Simulation summary

When the reaction Mo((CH3)3CN)2(N(CH3)2)2* → Mo((CH3)3CN)(N(CH3)2)2* + (CH3)3CN* on Mo(321) precovered with 1.8 (CH3)3CN per nm² (1.67 nm² cell) is calculated with harmonic transition-state theory on r2SCAN+rVV10//rev-vdW-DF2 (remark: the same calculation in rev-vdW-DF2 missed its lab check on clean surfaces' barriers; may be too fast, as any rise to the separated fragments isn't counted), the log10 of the reaction probability per collision from the gas (300 °C, if the layer doesn't block it) is 0.0.